First-principles data

hybrid DFT (HSE06) gives arsenic on the oxygen site in C-type Dy$_{2}$O$_{3}$ a shortest As–Dy separation, defect charge -1 of 2.55 Å and an As off-site displacement, q = -1 of 0.72 Å.